First-principles data

tetragonal KLiSn4Br10 in I422; MACE-MPA-0 (machine-learned potential); mean atomic volume: 32.8 Å^3/atom
orthorhombic CoNi4Cu3 in Cmmm; PET-OMat-S (machine-learned potential); mean atomic volume: 11.1 Å^3/atom
tetragonal Ir2AgCuAl2 in P4mm; PET-OMat-S (machine-learned potential); mean atomic volume: 14.4 Å^3/atom
Zn3Se2Te in I-4m2, +2% uniaxial strain along [100]; Stillinger-Weber (force field); mean atomic volume: 24.9 Å^3/atom
RuAgCu2 in P2/m; PBEsol; mean atomic volume: 13.4 Å^3/atom
orthorhombic Ag3BiSe4 in Fmm2; MACE-MPA-0 (machine-learned potential); mean atomic volume: 28.9 Å^3/atom
orthorhombic KZn2F5 in Immm; r2SCAN; mean atomic volume: 11.9 Å^3/atom
Zr4NO in P-421m; r2SCAN; mean atomic volume: 16.1 Å^3/atom
tetragonal Ag2TlNbO4 in I-42m; LDA; mean atomic volume: 15.4 Å^3/atom
triclinic Na3Cu3P2Se2S6 in P1; PBEsol; mean atomic volume: 20.6 Å^3/atom
tetragonal MnZn4Cd2 in I4/mmm; PBEsol (remark: not the ground state); mean atomic volume: 16.0 Å^3/atom
triclinic KAlSeS in P-1, P-1 ordered phase, 71% dissimilar pairs; r2SCAN; mean atomic volume: 28.4 Å^3/atom
C16H28N2S2Zn in C2; r2SCAN+D3(BJ); mean atomic volume: 9.3 Å^3/atom
cubic Ba2UCrO6 in Fm-3m; MACE-MPA-0 (machine-learned potential); mean atomic volume: 14.8 Å^3/atom
Ba2Ga3Al4Ge in P-4m2, +3% biaxial strain in the (001) plane; HSE03; mean atomic volume: 23.8 Å^3/atom
rhombohedral LaHAt2 in R3m; r2SCAN+D3(BJ); mean atomic volume: 31.7 Å^3/atom